First-principles data

HSE06 hybrid DFT predicts that Co4Ge (space group C2/c) (spins ferromagnetic) (remark: doubtful: it includes the strain energy of another functional's geometry) has an energy of formation of -0.03 eV/atom.

HSE06 hybrid DFT predicts that LaRb2SbTe3S (space group Pm, No. 6) has an energy of formation of -1.19 eV/atom.

SevenNet-l3i5 (machine-learned potential) gives B2Al4As5P (space group P3m1, No. 156) an energy of formation of -0.20 eV/atom.

rSCAN gives Co4RuNb (space group F-43m, No. 216) (remark: doubtful: it includes the strain energy of another functional's geometry) an energy of formation of -0.09 eV/atom.

r2SCAN meta-GGA gives GaAuSr (space group Pnma, No. 62) an energy of formation of -0.71 eV/atom.

r2SCAN meta-GGA predicts that GeMgSe2 (space group Cmc21, No. 36) (remark: doubtful: it relaxed to a cell whose proportions differ from the given one's by over 8%) has an energy of formation of -0.74 eV/atom.

DFT-LDA gives SnAlAuSe4 (space group P1, No. 1) an energy of formation of -0.36 eV/atom.

r2SCAN+SOC predicts that C18H12AgS12 (space group P-1, No. 2) (remark: doubtful: it includes the strain energy of another functional's geometry) has an energy of formation of 0.06 eV/atom.

GGA-PBEsol gives Ge2HgS2Te (space group P-3m1, No. 164) an energy of formation of -0.12 eV/atom.

SevenNet-0 (machine-learned potential) predicts that SnPbGe3Si (space group Cc) has an energy of formation of 0.15 eV/atom.

DFT-LDA predicts that PbSnO3 (space group P4/mbm) (remark: doubtful: it includes the strain energy of another functional's geometry) has an energy of formation of -1.69 eV/atom.

PBEsol+SOC predicts that Y8AsP3Sb4 (space group I4/mmm, No. 139) has an energy of formation of -1.34 eV/atom.